Calculations on an isolated pair of neutral Mn and Pd atoms (lowest electronic state found, spin-unrestricted) with scalar-relativistic r²SCAN yield an expectation value of S² (0.6 Å apart) of 0.78, an expectation value of S² (0.7 Å apart) of 3.79, an expectation value of S² (0.8 Å apart) of 3.82, an expectation value of S² (0.9 Å apart) of 3.83, an expectation value of S² (1 Å apart) of 1.04 and an expectation value of S² (1.1 Å apart) of 0.76.

With optB88-vdW//rev-vdW-DF2, we obtain for the reaction SiHN(CH3)2* → N(CH3)2* + SiH* on Si-terminated Mo3Si(110) (remark: not checked against measurements) a reaction energy (each species adsorbed separately) of 0.22 eV.

Calculations on Mn on a lattice site in diamond cubic silicon (neutral defect with 3 unpaired electrons, concentration 1 × 10²⁰ cm⁻³) with r²SCAN + T-matrix and Boltzmann transport (remark: this method missed its lab check; leaves out scattering by the defect's spin or reorientation; rough, as its electronic state depends on the k-points; sensitive to a small gap between the defect's levels) yield a lattice thermal conductivity at 300 K (free paths limited by boundaries to 20 nm) of 12.0 W/(m K), a lattice thermal conductivity at 300 K (free paths limited by boundaries to 100 nm) of 20.5 W/(m K) and a lattice thermal conductivity at 300 K (free paths limited by boundaries to 1000 nm) of 26.7 W/(m K).

With LDA, we obtain for Ca/Ta co-substituted wurtzite AlN with cation-site fractions of 4.17% Ca and 2.08% Ta (fully relaxed, single Al₄₅Ca₂TaN₄₈ SQS) (remark: not checked against measurements) a lattice constant a of 3.124 Å and a lattice constant c of 4.972 Å.